DFT results

formula & space group & case & method & remark & result \\
\hline
MoN & Pnma & Sc solute, rich limits set by the pure elements or spontaneous vacancies, ignoring other compounds & PBEsol on r²SCAN geometries & the same calculation in r2SCAN missed its lab check; the perfect host can distort, which makes this less sure; this route is in doubt & equilibrium activation energy of diffusion by Mo vacancies, from its most stable site (Mo-rich) 3.92 eV; equilibrium activation energy of diffusion by Mo vacancies, from its most stable site (N-rich) 2.85 eV \\
MoP & P$\bar{6}$m2 & Mn solute, rich limits set by the pure elements or spontaneous vacancies, ignoring other compounds & optB86b-vdW on r²SCAN geometries & the same calculation in r2SCAN missed its lab check & equilibrium activation energy of diffusion by Mo vacancies, from its most stable site (Mo-rich) 5.94 eV; equilibrium activation energy of diffusion by Mo vacancies, from its most stable site (P-rich) 4.57 eV \\